DFT results

| Formula | Symmetry | Theory | Remark | Largest persistent d-electron local moment in the paramagnet [μB] | Maximum equal-time d-shell moment [μB] |
|---|---|---|---|---|---|
| Mn2V3GaS8 | R-3m | PBEsol+DMFT | not the ground state | 4.259 | 4.334 |